First-principles data

compound & space group & system & functional & remark & result & experimental value \\
\hline
TiNbCd8 & P4/m, tetragonal & - & DFT (PBEsol) & doubtful & D(E) averaged from about 0.2 eV below to about 0.2 eV above E_F 1.001 states/eV per atom; spin polarization ratio near the Fermi energy 39.10 %; largest single-site spin moment (m_max) 1.217 Bohr magnetons & - \\
Ca2HfBiO6 & R3 & - & MS0 & - & D(E) averaged from about 0.2 eV below to about 0.2 eV above E_F 0.355 states/eV per atom & - \\
Sn4ZnTe5 & I4/mmm, tetragonal & - & DFT (PBEsol) & - & D(E) averaged from about 0.2 eV below to about 0.2 eV above E_F 0.178 states/eV per atom & - \\
HfTiNbPb & P4mm, tetragonal & - & DFT (r2SCAN) & - & D(E) averaged from about 0.2 eV below to about 0.2 eV above E_F 0.618 states/eV per atom; mean Fermi speed 4.038 10⁵ m/s; G_H 52.85 GPa; VRH Young's modulus 138.3 GPa; C11 175.4 GPa; C12 107.3 GPa & - \\
MoRu2Ni & P4/mmm, tetragonal & lattice parameters set to NbRu2Ni values & hybrid DFT (HSE06) & - & D(E) averaged from about 0.2 eV below to about 0.2 eV above E_F 0.396 states/eV per atom; largest single-site spin moment (m_max) 0.000 Bohr magnetons & - \\
CsCl-type ZnZr & - & - & DFT (LDA) & - & D(E) averaged from about 0.2 eV below to about 0.2 eV above E_F 0.302 states/eV per atom; mean Fermi speed 3.254 10⁵ m/s & - \\
SnZn4Se5 & I4/mmm, tetragonal & at 15 GPa & DFT (r2SCAN) & - & D(E) averaged from about 0.2 eV below to about 0.2 eV above E_F 0.183 states/eV per atom & - \\
TaCo4Au & F-43m, cubic & - & hybrid DFT (HSE06) & - & D(E) averaged from about 0.2 eV below to about 0.2 eV above E_F 0.559 states/eV per atom; spin polarization ratio near the Fermi energy -22.10 %; largest single-site spin moment (m_max) 2.069 Bohr magnetons & - \\
Sc5MnPd4 & P4/mmm, tetragonal & - & DFT (r2SCAN) & - & D(E) averaged from about 0.2 eV below to about 0.2 eV above E_F 0.762 states/eV per atom; spin polarization ratio near the Fermi energy -19.00 %; G_H 41.77 GPa; VRH Young's modulus 110.2 GPa; C11 159.9 GPa; C12 68.57 GPa & - \\
HfAu5 & Cmmm & - & DFT (r2SCAN) & - & D(E) averaged from about 0.2 eV below to about 0.2 eV above E_F 0.409 states/eV per atom & - \\
TaCu4Al3 & P4/mmm, tetragonal & - & AM05 & - & D(E) averaged from about 0.2 eV below to about 0.2 eV above E_F 0.242 states/eV per atom & - \\
Ir3Si2 & P-3m1, trigonal & biaxial ε_∥ = -2%, (0001) plane & DFT (PBEsol) & - & D(E) averaged from about 0.2 eV below to about 0.2 eV above E_F 0.204 states/eV per atom; E(ε) − E(0) 12.86 meV atom⁻¹; mean in-plane stress σ_∥ (positive = tensile) -7.091 GPa & - \\
LiSmPd2P2 & P-3m1, trigonal & +2.4% axial strain along [1-100] at fixed cross-section & DFT (PBEsol) & - & D(E) averaged from about 0.2 eV below to about 0.2 eV above E_F 1.709 states/eV per atom; spin polarization ratio near the Fermi energy 71.54 %; largest single-site spin moment (m_max) 5.325 Bohr magnetons; E(ε) − E(0) 5.255 meV atom⁻¹; σ (uniaxial, tension positive) 4.383 GPa & - \\
Y2Ru3Li & R-3m & - & BEEF-vdW & - & D(E) averaged from about 0.2 eV below to about 0.2 eV above E_F 1.170 states/eV per atom & - \\
PdNiSn & P4/nmm, tetragonal & - & DFT (LDA) & - & D(E) averaged from about 0.2 eV below to about 0.2 eV above E_F 0.248 states/eV per atom & - \\
CoAg4Cu5 & P3m1, trigonal & - & DFT (PBEsol) & doubtful & D(E) averaged from about 0.2 eV below to about 0.2 eV above E_F 0.455 states/eV per atom & - \\
Sr2CuO2Cl2 & I4/mmm & - & revTPSS & - & D(E) averaged from about 0.2 eV below to about 0.2 eV above E_F 0.121 states/eV per atom & - \\
TiMnTe4 & C2/m, monoclinic & at 8 GPa & r2SCAN+rVV10 & - & D(E) averaged from about 0.2 eV below to about 0.2 eV above E_F 0.382 states/eV per atom; spin polarization ratio near the Fermi energy 47.02 %; largest single-site spin moment (m_max) 3.511 Bohr magnetons & - \\
RuO2 & P42/mnm, tetragonal & biaxially strained by +1% in the (110) plane, cell otherwise fixed & MS-B86bl & - & D(E) averaged from about 0.2 eV below to about 0.2 eV above E_F 0.498 states/eV per atom; E(ε) − E(0) 4.081 meV atom⁻¹; mean in-plane stress σ_∥ (positive = tensile) 6.726 GPa & - \\
L10 TiRh & - & shear strain of +4.5% between the [100] and [001] directions & HSE12s & - & D(E) averaged from about 0.2 eV below to about 0.2 eV above E_F 0.771 states/eV per atom; mean Fermi speed 5.745 10⁵ m/s & - \\
Co5Pd2 & C2/m, monoclinic & - & DFT (r2SCAN) & - & D(E) averaged from about 0.2 eV below to about 0.2 eV above E_F 0.730 states/eV per atom; spin polarization ratio near the Fermi energy -67.23 %; largest single-site spin moment (m_max) 1.983 Bohr magnetons & - \\
Pt8CuAg & P4/m, tetragonal & - & DFT (r2SCAN) & - & D(E) averaged from about 0.2 eV below to about 0.2 eV above E_F 1.143 states/eV per atom & - \\
Ru3Cu4Co & Amm2, orthorhombic & lattice parameters set to Ru3Rh4Co values & DFT (PBEsol) & - & D(E) averaged from about 0.2 eV below to about 0.2 eV above E_F 1.295 states/eV per atom; spin polarization ratio near the Fermi energy 1.84 %; largest single-site spin moment (m_max) 1.538 Bohr magnetons & - \\
VPt3 & P63/mmc, hexagonal & ↑↓↑↓ spin stacking of (0001) planes & DFT (r2SCAN) & - & D(E) averaged from about 0.2 eV below to about 0.2 eV above E_F 1.035 states/eV per atom; largest single-site spin moment (m_max) 1.361 Bohr magnetons; energy difference E − E_FM (reference initialized as FM) -7.78 meV per V atom & VPt3 (phase not stated): ordered moment 1 μB (for V, 1.7 K, atomically ordered) \\
MgCuO2 & I4mm, tetragonal & - & rev-vdW-DF2 & - & D(E) averaged from about 0.2 eV below to about 0.2 eV above E_F 0.195 states/eV per atom; mean Fermi speed 6.171 10⁵ m/s; C11 289.9 GPa; C12 83.64 GPa; C13 2.32 GPa; C33 23.96 GPa & - \\
CoSnO3 & R-3 & - & DFT (LDA) & - & D(E) averaged from about 0.2 eV below to about 0.2 eV above E_F 0.877 states/eV per atom; spin polarization ratio near the Fermi energy -99.73 %; largest single-site spin moment (m_max) 2.547 Bohr magnetons & - \\
MoCr2C & Cmcm, orthorhombic & +1.5% axial strain along [100] at fixed cross-section & TM & - & D(E) averaged from about 0.2 eV below to about 0.2 eV above E_F 0.745 states/eV per atom & - \\
Ba2CaTaO6 & C2/m, monoclinic & biaxially strained by +1% in the (001) plane, cell otherwise fixed & MS1 & - & D(E) averaged from about 0.2 eV below to about 0.2 eV above E_F 0.937 states/eV per atom; E(ε) − E(0) 1.940 meV atom⁻¹; mean in-plane stress σ_∥ (positive = tensile) 2.273 GPa & - \\
YNb2Ru3 & P4/mmm, tetragonal & - & DFT (r2SCAN) & - & D(E) averaged from about 0.2 eV below to about 0.2 eV above E_F 0.790 states/eV per atom & - \\
Zr8OsRu & P-1, triclinic & - & r2SCAN+SOC & - & D(E) averaged from about 0.2 eV below to about 0.2 eV above E_F 1.040 states/eV per atom & - \\
Hf2ZrMoN2 & Amm2, orthorhombic & - & AM05 & - & D(E) averaged from about 0.2 eV below to about 0.2 eV above E_F 0.494 states/eV per atom & - \\
Sr3Zn & P4/mmm, tetragonal & biaxial ε_∥ = +3%, (001) plane & vdW-DF2 & - & D(E) averaged from about 0.2 eV below to about 0.2 eV above E_F 1.006 states/eV per atom; mean Fermi speed 3.141 10⁵ m/s; E(ε) − E(0) 5.168 meV atom⁻¹; mean in-plane stress σ_∥ (positive = tensile) 0.661 GPa & - \\